DFT results

When pyridine adsorbed on bare C54-TiSi2(001) (1.57 nm² cell) is calculated with transition-state theory on r²SCAN+rVV10 (remark: not checked against measurements; the slab has a lower form), the activation energy of non-dissociative desorption at 250 °C (Arrhenius) is 1.49 eV, the log₁₀ of the Arrhenius prefactor for desorption of the intact molecule, in s⁻¹, at 250 °C is 18.0, the base-10 logarithm of the rate constant for desorption of the intact molecule in s⁻¹ at 150 °C is 0.2, the base-10 logarithm of the rate constant for desorption of the intact molecule in s⁻¹ at 250 °C is 3.6, the base-10 logarithm of the rate constant for desorption of the intact molecule in s⁻¹ at 350 °C is 5.9 and the base-10 logarithm of the rate constant for desorption of the intact molecule in s⁻¹ at 450 °C is 7.5.
We ran HSE06-D3(BJ)//r²SCAN+rVV10 on the reaction O-H* + MoO2Cl2 → O-MoO2Cl* + HCl at a full inhibitor layer of butylamine (bound by BuNH2 + OH* → C4H10N* + H2O; 3.6 per nm²), less one molecule per cell, on amorphous Al2O3 with 7.2 OH per nm² (1.11 nm² cell) (remark: not checked against measurements; one patch of a glass that a learned potential made; the separated products may be too high; the slab has a lower form) and found that its E(separated products) − E(separated reactants) is -0.63 eV.
We ran r²SCAN+rVV10 on a freestanding HfO2 membrane with (101) faces and 8 cation layers, derived from the polar oIII polymorph (Pca2_1) (polar axis ∥ c, double-sided H2O adsorption at 5 per 36 Å² per face) (remark: not checked against measurements; it may have no barrier to the lower form; only metastable) and found that its out-of-plane distance between metal-ion layers 1 and 2, numbered from the positively poled face is 1.685 Å, its out-of-plane distance between metal-ion layers 2 and 3, numbered from the positively poled face is 1.846 Å, its out-of-plane distance between metal-ion layers 3 and 4, numbered from the positively poled face is 1.848 Å, its out-of-plane distance between metal-ion layers 4 and 5, numbered from the positively poled face is 1.830 Å, its out-of-plane distance between metal-ion layers 5 and 6, numbered from the positively poled face is 1.840 Å and its out-of-plane distance between metal-ion layers 6 and 7, numbered from the positively poled face is 1.822 Å.
When glide on (111) with slip vector 1/6[11-2] in GaSb (F-43m) (glide-set plane, p-type with a carrier density of 10×10²⁰ cm^-3) is calculated with LDA on r²SCAN geometries (remark: not checked against measurements), the unstable stacking fault energy γ_usf with relaxation only normal to the slip plane is 921 mJ/m² and the generalized stacking fault energy (GSFE) at the end of the slip path, relaxed only normal to the fault plane is 42.3 mJ/m².
When an O atom (bonded to 2 Ga and 1 Zn at 1.83 to 1.99 Å) (the higher in coupling of 2 such) in low-density non-crystalline InGaZnO4 (mass density 4.75 g/cm³) (non-defective cell, melt-quench realization 4) is calculated with r²SCAN with semicore states (remark: such values missed their lab check; a learned potential made the glass), the C_Q (e²qQ/h) of ¹⁷O is 5.17 MHz.
We ran RPBE//rev-vdW-DF2 on Mo(cyclo[C(CHCH3)CHCHCHCH])(EtCp) adsorbed on Mo(110) (remark: the same calculation in rev-vdW-DF2 missed its lab check) and found that its formation energy relative to Mo(s), CH4(g) and H2(g) is 14.99 eV.
When CH on S's site in free-standing monolayer 2H-WS2 is calculated with dielectric-dependent range-separated hybrid r²SCAN, the equilibrium charge state at midgap is -1 e, the highest stable charge state is 0.00 e and the lowest stable charge state is -1 e.
When a stack of Hf0.5Zr0.5O2/SiO2 on Si(001) (interface 3, the second interface of SiO2 with Hf0.5Zr0.5O2) is calculated with r²SCAN (remark: one small model of the interface; the same calculation in HSE06 missed its lab check), the height of the valence band edge of amorphous SiO2 above that of amorphous Hf0.5Zr0.5O2 is -0.47 eV and the height of the amorphous Hf0.5Zr0.5O2 conduction band edge above that of amorphous SiO2 is -1.67 eV.
When B1 MgO with 8 substitutional Ca on the Mg sublattice per 16-formula-unit supercell (one quasi-random realization, no residual stress) is calculated with HSE06 on r²SCAN+rVV10 geometries (remark: not checked against measurements), the energy relative to 0.5 rock-salt MgO + 0.5 rock-salt CaO is 234.3 meV per formula unit.
We ran ωB97M-V/C-PCM//B3LYP-D4 on the reaction in which H2O2 oxidizes the Si-Si bond of the silicon model cluster Si(OH)2F-SiH3 in water (3 more waters included explicitly, 1 mol dm⁻³ etchant, oxidation proceeds stepwise) (remark: this method missed its lab check) and found that its ΔG(separated reactants → reactant complex) at 25 °C is 18.2 kJ mol⁻¹, its Gibbs free energy of the intermediate (adduct) relative to the separated reactants at 25 °C is 56.1 kJ mol⁻¹, its G_rel of TS2 (Si–O formation + Si–Si scission + O–O scission + H transfer, 25 °C, zero at isolated reactants) is 87.7 kJ mol⁻¹ and its Gibbs free energy of the product complex relative to the separated reactants at 25 °C is -539.6 kJ mol⁻¹.
When the gas-phase dissociative electron attachment e⁻ + Mg(OH) → Mg + OH⁻ is calculated with CCSD(T)//ωB97X-D3(BJ) (remark: not checked against measurements), the thermochemical threshold at 0 K is 1.33 eV.
We ran HSE on the Ge vacancy next to interstitial F (V_Ge–F_i) in zinc blende SiGe (chemically ordered alloy, spin-1 defect in charge state -1 with nearly Cs symmetry) and found that its total spin population on the F atoms is 0.05 electrons, its total spin population on the Ge atoms is 1.31 electrons and its total spin population on the Si atoms is 0.63 electrons.
We ran B2GP-PLYP-D3(BJ)//ωB97X-D3(BJ) on gaseous Fe(CO)3(NCMe) (name: (acetonitrile)tricarbonyliron) (remark: not checked against measurements; spin-contaminated; an electronic state is unsure) and found that its vertical electron affinity is -0.05 eV.
We ran HSE06 (relaxed in HSE06) on fluorine incorporated in place of oxygen in an amorphous In-Ga-O network (In-to-Ga ratio of 1 to 5) (O site originally coordinated by two Ga (1.82, 1.85 Å) and one In (2.13 Å), Fermi level at the CBM, referenced to ½F2 and ½O2) (remark: a learned potential made the glass; not checked against measurements; one site in one model; includes a lasting rearrangement of the glass) and found that its ΔEf (charge -1) is 0.97 eV.
We ran DLPNO-CCSD(T)/CBS//B3LYP-D4 plus ωB97M-V/SMD solvation on the formation of H2 and Ge(OH)4 from H2O and GeH(OH)3 in aqueous solution (in pure water, 1 M undissociated molecules, continuum solvation only) (remark: checked against only a few measurements) and found that its ΔG at 25 °C is -14.0 kJ mol⁻¹.
We ran binary-encounter-Bethe (BEB) theory on Hartree-Fock orbitals with an ωB97M-V threshold on gaseous AlI (name: aluminium monoiodide) (remark: not checked against measurements) and found that its total electron-impact ionization cross section at 70 eV is 8.97 Å², its total electron-impact ionization cross section at 100 eV is 7.98 Å², its total electron-impact ionization cross section at 200 eV is 5.58 Å², its total electron-impact ionization cross section at 500 eV is 2.98 Å² and its total electron-impact ionization cross section at 1000 eV is 1.73 Å².
When splitting of Ru(C2H5)(CO)2* into co-products Ru(C2H5)(CO)* and CO* on the (10-15) face of ruthenium is calculated with RPBE//rev-vdW-DF2 (remark: this method puts whole depositions too far uphill), the reaction energy for separately adsorbed reactants and products is -0.17 eV.
We ran PBEsol ΔSCF on r²SCAN+rVV10 geometries on a C atom (in C2H6Al; bonded to 3 H and Al) of reacted AlMe3 (split into C2H6Al (on Al and N) and CH3 (on Al)) on bare AlN(10-10) (coverage 1.08 per nm²) (remark: not checked against measurements; other products may be lower) and found that its C 1s binding energy shift relative to C bonded to 3 H and Al in gas-phase trimethylaluminum is -0.80 eV.
We ran r²SCAN+rVV10 on Hf-doped rutile TiO2 (1 Hf replacing Ti in 8 formula units) ((110) epitaxial film at a biaxial misfit strain of 0%, C2/m phase) (remark: not checked against measurements; for one orientation of the dopants) and found that its E(strained) − E(stress-free) is 0.0 meV per formula unit and its avg. in-plane stress (tensile +, compressive −) is 0.0 GPa.
When the aqueous-phase complex formation step [VOF(H2O)4]⁺ + F⁻ ⇄ [VOF2(H2O)3] + H2O is calculated with PBE0-D3(BJ)/SMD//B3LYP-D4 with 12 explicit outer waters (remark: the same calculation in ωB97M-V/SMD missed its lab check; the method's mean absolute error on like measurements is 2.2 log units), the log10 of the complex formation constant at 25 °C is 2.4.
We ran PBEsol on r²SCAN geometries on Cu diffusing by the vacancy mechanism in Nb2N (P-31m) (Nb-site species + V_Nb pair, chemical-potential range cut off by elemental precipitation or spontaneous vacancies, stability against other compounds not imposed) (remark: the same calculation in r2SCAN missed its lab check; diffusion in real samples may be far faster) and found that its Q with thermal equilibrium vacancies (Nb-rich limit) is 5.89 eV and its Q with thermal equilibrium vacancies (N-rich limit) is 4.28 eV.
When an O atom (bonded to 2 Ga and 1 Zn; to 1 In, 2 Ga and 1 Zn without the defect; 2.70 Å from the defect) at an O vacancy (charge +2; the missing O was bonded to 1 In, 1 Ga and 2 Zn; nearest metals Ga at 1.9 Å, In at 2.4 Å, Zn at 2.4 Å, Zn at 2.9 Å and Zn at 3.0 Å) in amorphous oxide with a metal composition of In:Ga:Zn = 3:1:2 is calculated with r²SCAN (remark: not checked against measurements; a learned potential made the glass; includes a lasting rearrangement of the glass; without the cell's charged background, about 0.2 eV higher per unit of positive charge; with the core hole its sign may differ), the initial-state oxygen 1s core-electron binding energy minus its mean value in the film without defects is 0.35 eV and the O 1s binding energy shift in the initial-state approximation, relative to the same atom without the defect is 0.51 eV.
We ran r²SCAN+rVV10 on wurtzite AlN doped with 8.33% Lu on the cation sites (film orientation (0001), +2% biaxial strain, single quasi-random Al44Lu4N48 supercell, mono-domain) (remark: this method missed its lab check) and found that its effective piezoelectric coefficient d33,f of a clamped film along the film normal is 7.67 pm/V.
We ran r²SCAN+rVV10 on a top Mg atom (originally bonded to 5 Cl) carrying 2 N2H4 on (10-14) MgCl2 (in-plane supercell area: 1.56 nm2) and found that its atomic charge of Mg from Bader analysis is 1.74 e, its Σq_Bader over the ligands is -0.02 e, its Δz of the Mg atom (positive outward) is 0.45 Å, its length of the shortest bond between Mg and a surface atom is 2.46 Å and its residual coordination number of the Mg atom to the surface is 4.
We ran r²SCAN+rVV10 on La/F co-substituted tetragonal HfO2 of space group P42/nmc, with La on 6.25% of cation sites and F on 3.12% of anion sites (fully relaxed, single Hf30La2O62F2 SQS) and found that its average effective coordination number of F is 2.7 and its average bond length of F is 2.197 Å.
When Pca2₁ Hf0.5Zr0.5O2 ((001) film, -3% biaxial strain, Hf16Zr16O64 SQS cell, homogeneous polarization switching with polar and spacer layers interchanged) is calculated with HSE06 on r²SCAN+rVV10 geometries, the calculated Eg (at the transition state) is 5.94 eV.
When the formation of SiF4 and NH3 from HF and SiF3(NH2) in aqueous solution (in pure water, 1 M undissociated molecules, continuum solvation only) is calculated with LC-ωPBE-D3(BJ)/SMD//B3LYP-D4 (remark: checked against only a few measurements; the continuum hydrates HF too weakly), the ΔG at 25 °C is -36.7 kJ mol⁻¹.
We ran r²SCAN on r²SCAN+rVV10 geometries on the reaction P=O + HF → P(F)-OH of one molecule with one P=O bond in P2O5-SiO2 glass with an atomic ratio Si:P of 8:1 (model composition Si32P4O74) (at one 1.45 Å bond picked for a low product, with the attacked P bonded to 4 O, and the double bond's O to 1 P) (remark: the same calculation in r2SCAN+rVV10 missed its lab check on reaction energies; the glass is a bond-switching model) and found that its reaction energy ΔE referenced to the isolated molecule and the bare glass, negative if favorable is -0.32 eV.
We ran r²SCAN+rVV10 on the band of the O-H stretch of hydrogen-bonded OH bonded to Si (one mode per cell) at the reacting site after the step O-H* + InMe3 → O-InMe2* + CH4 on α-cristobalite SiO2(101) surface with 4.9 single silanol groups per nm² (slab model with a cell area of 1.6 nm²) (remark: not checked against measurements; the product may have lower forms) and found that its IR band intensity per simulation cell (electric field along the surface normal) is 6.5 km/mol.
When vanadium incorporated on the Si sublattice in 3C-SiC (F-43m) is calculated with DD-RSH-CAM (remark: a lower state may be missing; this method missed its lab check on levels), the PL FWHM (300 K, hole capture, initial charge 0) is 0.44 eV.
We ran r²SCAN on Mg substituting for Al at the Σ5 (310)[001] symmetric tilt grain boundary in CsCl-type NiAl (1.29 solute atoms per nm²) and found that its shortest magnesium-nickel distance is 2.67 Å, its shortest magnesium-aluminum distance is 2.88 Å and its GB expansion along the plane normal, referenced to the clean GB is 0.04 Å.
When an O atom (bonded to 3 In and 1 Zn; 2.82 Å from the defect) at an O vacancy holding two H (charge +2; as one H on metal and a hydroxyl; the missing O was bonded to 2 In and 2 Zn; nearest metals In at 2.0 Å, Zn at 2.2 Å, In at 2.4 Å, Zn at 2.7 Å and Zn at 3.1 Å) in amorphous oxide with a metal composition of In:Ga:Zn = 3:1:1 is calculated with HSE06 on r²SCAN geometries (remark: such values missed their lab check; a learned potential made the glass), the C_Q (e²qQ/h) of ¹⁷O is 2.64 MHz.